We ran LAK on r2SCAN geometries on an O atom (bonded to 1 In, 1 Ga and 2 Zn; 3.61 Å from the defect) at an O vacancy holding two H (charge +2; as one H on metal and a hydroxyl; the missing O was bonded to 1 In, 1 Ga and 2 Zn; nearest metals Ga at 1.8 Å, In at 2.1 Å, Zn at 2.4 Å, Zn at 2.5 Å and In at 3.5 Å) in a-InGaZnO$_4$ obtained at a quenching rate of 270 K ps⁻¹ (remark: such values missed their lab check; a learned potential made the glass) and found that its quadrupole coupling C_Q of ¹⁷O is 2.38 MHz.